Hf2Ta2NbC5 [R-3m] ((0001) biaxial strain, ε = -1%) was studied in optB88-vdW, where its density of states within about 0.2 eV of the Fermi energy equals 0.268 states/eV per atom. Ba2PbSnO6 [P4/mmm] (uniaxial strain ε = +0.75% along [100]) was studied in PBE (remark: doubtful), where its density of states within about 0.2 eV of the Fermi energy equals 0.059 states/eV per atom. Ga2PSb [R3m] (at p = 8 GPa) was studied in WC, where its density of states within about 0.2 eV of the Fermi energy equals 0.032 states/eV per atom. Within LDA, HfReS2Se2 [P3m1] is found to have a density of states within about 0.2 eV of the Fermi energy of 0.534 states/eV per atom. VN [P63/mmc] was studied in PBEsol, where its density of states within about 0.2 eV of the Fermi energy equals 0.470 states/eV per atom and its mean magnitude of the group velocity on the Fermi surface equals 2.744 10⁵ m/s. cadmium(II) oxide (CdO) [Fm-3m] (at p = 3 GPa) was studied in WC (remark: doubtful), where its density of states within about 0.2 eV of the Fermi energy equals 0.041 states/eV per atom. vanadium aluminium carbide MAX phase (uniaxial strain ε = +3% along [0001]) was studied in r2SCAN, where its density of states within about 0.2 eV of the Fermi energy equals 0.545 states/eV per atom, its strain-induced change in total energy equals 9.650 meV/atom and its stress along the uniaxial loading direction (positive for tension) equals 8.662 GPa. Hf2P [P-62m] ((0001) biaxial strain, ε = +1.5%) was studied in PBE, where its density of states within about 0.2 eV of the Fermi energy equals 0.824 states/eV per atom. Within PBE, ZrWSi4 [F222] (on the lattice of TiWSi4) is found to have a density of states within about 0.2 eV of the Fermi energy of 0.285 states/eV per atom. Mg6SnSb [Amm2] was studied in rSCAN (remark: doubtful), where its density of states within about 0.2 eV of the Fermi energy equals 0.388 states/eV per atom. ZrTiWSi6 [P2] ((001) biaxial strain, ε = -0.75%) was studied in r2SCAN, where its density of states within about 0.2 eV of the Fermi energy equals 0.232 states/eV per atom, its strain-induced change in total energy equals 2.192 meV/atom and its average of the two in-plane principal stresses (tension taken as positive) equals -3.242 GPa. Within PBE, CuZr [Pm-3m] (+2% biaxial strain parallel to (111), zero out-of-plane strain) (remark: doubtful: the average over energy may be far from the value at the Fermi level itself, and can even change the other way) is found to have a density of states within about 0.2 eV of the Fermi energy of 1.431 states/eV per atom.